Simulation summary

| crystal | space group | system | method | surface energy σ [J m⁻²] |
|---|---|---|---|---|
| YLa₂Mg | No. 99 | (110)-oriented surface, 7.8 Å thick | SevenNet-0 (machine-learned potential) | 0.5 |